compound; space group; case; method; remark; result
2×1-reconstructed Si(100) slab with both atoms of every dimer singly Cl-terminated; -; "S atom (in Cl2S, which has no bond to the surface; bonded to 2 Cl) of reacted SOCl2 (split into Cl2S (with no bond to the surface) and O (on Si)), coverage 0.85 per nm²"; r2SCAN on r2SCAN+rVV10 geometries; "other products may be lower; less sure, as electrons probably drifted into a level that the hole pulls down"; "final-state Bader charge of S, including the core-hole charge 0.47 e; Bader electrons gained by the adsorbate upon core-hole creation (overestimates the charge transfer) 0.18"
pristine p(2×2)-reconstructed Ge(100) with buckled dimers; -; S atom (bonded to 2 C) of intact adsorbed thiophene, coverage 0.78 per nm²; r2SCAN on r2SCAN+rVV10 geometries; less sure, as electrons probably drifted into a level that the hole pulls down; "final-state Bader charge of S, including the core-hole charge -0.01 e; Bader electrons gained by the adsorbate upon core-hole creation (overestimates the charge transfer) 0.47"
molybdenite (MoS2); No. 194; substitutional rhenium impurity at the molybdenum site (Re_Mo), 2H polytype, at the measured lattice, charge +1, atom: S with 1 Re at 2.38 Å and 2 Mo at 2.40 Å, 2.4 Å from the defect; r2SCAN meta-GGA; -; "ground-state Bader charge of S -0.55 e; change in S Bader charge relative to the perfect crystal 0.07 e"